MGGAC predicts that P2S3 (space group Pnma) has a calculated minimum vertical band gap of 1.463 eV.